{"formula": "interstitial N at the coincidence interface of tetragonal WSi2(110) with N-terminated TiN(111)", "case": "one impurity atom per 0.71 nm², near-coincidence match of 4:9 surface cells, in-plane rotation 0.2°, misfit accommodated by straining TiN 1.2% and 0.4%", "xc": "RPBE", "remark": "not checked against measurements; an idealized interface, with no sites tried inside the TiN", "segregation energy of the most favorable segregation site, with respect to an interstitial site in bulk WSi₂ (negative for binding) [eV]": -3.22}